formula  space group  system  experimental value  method  remark  result
(111) bcc elemental iron surface  Im-3m  slab thickness = 4.1 Å  -  PBE  doubtful  average DOS within approximately ±0.2 eV of the Fermi level 1.025 states/eV per atom
ordered Sc<sub>0.6</sub>Al<sub>0.4</sub>N  Immm  -  -  PBE  -  computed lowest direct bandgap 1.127 eV
Ga1 In2 N6 Sc3  C2/m  -  -  PBEsol  -  shortest interatomic contact 2.193 angstrom
gallium monophosphide (GaP)  R-3m  In on the Ga site (In<sub>Ga</sub>), 1 out of 26  -  r2SCAN  -  substitutional energy 0.47 eV
Cd2 I1 P1  P3m1  -  -  revTPSS  doubtful: the gap is so narrow that the bands may be inverted  harmonic mean of the directional hole effective masses 0.142 mₑ
zinc metasilicate (ZnSiO<sub>3</sub>)  Imm2  neutral O vacancy (V<sub>O</sub>) (site 3 of 4), supercell of 30 atoms  -  PBEsol  -  computed max. energy gap near E<sub>F</sub> 2.131 eV; computed occupied-unoccupied gap 2.131 eV
cobalt metal (Co)  Fm-3m  (111)-oriented surface, slab thickness = 18.3 Å  Co (Fm-3m): mean surface energy = 2.282 J/m² (high temperature, near melting point)  PET-OMat-S (machine-learned potential)  -  γ<sub>surf</sub> 2.06 J m⁻²
Mo1 N2 Ti1  C2/m  neutral N vacancy (V<sub>N</sub>) (next to 4 Mo and 2 Ti), supercell of 32 atoms  -  PBEsol  -  average DOS within approximately ±0.4 eV of the Fermi level 0.414 states/eV per atom
(001) rock-salt cadmium(II) sulfide surface  Fm-3m  slab thickness = 13.6 Å  CdS (P63mc): ionisation energy = 7.21 eV  LAK  -  ionization potential (IP) 5.38 eV
YNbO4  P21  -  -  PBEsol  -  m<sub>e</sub>* 1.46 mₑ
rock-salt SrTe  Fm-3m  -  refractive index = 2.408 (at 589 nm)  PBE  -  relative permittivity ε<sub>r</sub> (electronic contribution, averaged over directions) 5.939; n<sub>avg</sub> (long-wavelength limit, mean over directions) 2.437; optical birefringence (extraordinary minus ordinary) 0.000
B4 Sc1 Ta1  Pmmm  -  -  PBE  doubtful: it includes the strain energy of another functional's geometry  heat of formation -0.89 eV atom⁻¹
Al1 Cu1 Ti2  P4/mmm  -  -  PBEsol  -  lattice constant a 3.812 angstrom; unit cell dimension c 4.035 angstrom
C15b MgCu<sub>4</sub>Sn  -  Pd on the Cu site (Pd<sub>Cu</sub>), 1 out of 16  -  PBEsol  -  lattice constant a 7.001 angstrom; mean dopant-site bond length (CN = 6) 2.563 angstrom; ΔV/V (per-atom volumes) 1.335 %
WSnSe4  P-6m2  V substituting for Sn, 1 in 4  -  PBE+D3(BJ)  -  substitutional energy -1.96 eV
(010) Ag2 Al3 Co2 surface  Cm  slab thickness = 7.1 Å  -  SCAN  -  average DOS within approximately ±0.2 eV of the Fermi level 0.971 states/eV per atom
(111) Cu3Au-type PdCu<sub>3</sub> surface  -  slab thickness = 6.4 Å  -  PBE  -  mean NN distance 2.591 angstrom; z<sub>max</sub> − z<sub>min</sub> of the slab's atomic positions 4.291 angstrom; shortest interatomic contact 2.575 angstrom
ordered Si<sub>0.5</sub>Ge<sub>0.5</sub>  Cmc2<sub>1</sub>  neutral Ge-on-Si antisite (Ge<sub>Si</sub>), Ge-rich chemical potentials, 32 atoms per supercell, biaxial ε<sub>∥</sub> = +2.4% in (10-10)  -  PET-OMat-S (machine-learned potential)  -  defect formation energy 0.00 eV
BiSbIBr5  -  sheet  -  PBEsol  doubtful  ionization potential (IP) 6.67 eV
O8 Si1 Ti1 Zr2  I-4m2  Bi on the Ti site (Bi<sub>Ti</sub>), 1 out of 4  -  PBEsol  doubtful: it includes the strain energy of another functional's geometry  substitutional energy 8.78 eV
(0001) corundum vanadium trioxide surface  R-3c  slab thickness = 4.7 Å  -  PBEsol  -  magnetization M 0.76 μB/atom
Bi2 Ge1 Te4  R-3m  ultrathin sheet, number of layers: 1  -  optB86b-vdW  -  heat of formation -0.15 eV atom⁻¹
C1 S1 Ti4  I-4m2  -  -  PBE  -  average DOS within approximately ±0.2 eV of the Fermi level 0.563 states/eV per atom
(11-20) Cd1 Pb1 S1 Se1 surface  R3m  slab thickness = 8.1 Å  -  LDA  -  ionization potential (IP) 5.04 eV